First-principles data

1. monoclinic lanthanum lutetium oxide LaLuO₃ [P2₁/m], -1.2% equibiaxial strain in (100): PBEsol E(ε) − E(0) 3.449 meV per atom, average of the two in-plane principal stresses (tension taken as positive) -3.133 GPa